First-principles data

Compound, Symmetry, System, Method, Remark, Result
monoclinic HfO2, -, "hafnium interstitial, charge +4, atom: Hf with 7 O at 1.97 to 2.43 Å and 1 Hf at 2.67 Å, part of the defect", HSE06 ΔSCF on r2SCAN geometries, "such values missed their lab check, which had only other elements; the frozen core may make Hf's shifts 10 to 20% too large", Hf 4f core-level shift (CLS) referenced to the ideal bulk crystal 0.70 eV
amorphous HfO2 film on amorphous SiO2, -, Hf atom (bonded to 7 O at 2.03 to 2.33 Å; 0.2 Å into the amorphous HfO2 from the interface) in a stack, HSE06 ΔSCF, atoms' shifts narrowly missed their lab check; one small model of the interface; the frozen core made Hf's shifts 21% too large in test molecules, Hf 4f BE shift (reference: mean peak position inside the amorphous HfO2 film) 0.72 eV
sandwich of non-crystalline HfO2 between TiN(001) slabs (oxygen content raised by 5.2 atoms per nm²), -, Hf atom (bonded to 6 O at 2.06 to 2.33 Å and 1 N at 2.44 Å; 3.4 Å from the defect's centre; 3.4 Å into the amorphous HfO2 from the electrode's outer plane) at C on O's site (in the electrode's outer plane) in a stack, LAK ΔSCF on r2SCAN geometries, "atoms' shifts narrowly missed their lab check; one small model of the interface; the stack has a lower, rebuilt form; includes a wider rearrangement of the stack; atoms move off their sites; the shift's zero is unsure by a few tenths of an eV; the frozen core made Hf's shifts 21% too large in test molecules", "Hf 4f BE shift (reference: mean peak position in defect-free amorphous HfO2, 3–5.5 Å from the metal) 0.51 eV"
HfZrO4, Pc, "vacancy of Zr next to interstitial H, polar orthorhombic phase, Hf and Zr in alternate (001) planes, charge -3, atom: Hf with 7 O at 1.99 to 2.29 Å, 3.4 Å from the defect", PBEsol ΔSCF on r2SCAN geometries, "such values missed their lab check, which had only other elements; the frozen core may make Hf's shifts 10 to 20% too large", Hf 4f core-level shift (CLS) referenced to the ideal bulk crystal -0.70 eV
amorphous HfO2 film on amorphous Al2O3, -, Hf atom (bonded to 6 O at 1.99 to 2.71 Å; 3.6 Å from the defect's centre; 0.7 Å into the amorphous HfO2 from the interface) at an O vacancy (charge +2; 4.1 Å into the amorphous HfO2 from the interface) in a stack, PBEsol ΔSCF on HSE06 geometries, atoms' shifts narrowly missed their lab check; one small model of the interface; the frozen core made Hf's shifts 21% too large in test molecules, Hf 4f CLS vs. mean BE inside defect-free a-HfO2 0.87 eV; initial-state contribution to the Hf 4f core-level shift relative to the mean line position inside defect-free amorphous HfO2 0.73 eV; screening contribution to the Hf 4f binding-energy shift with respect to the average inside the a-HfO2 without the defect 0.14 eV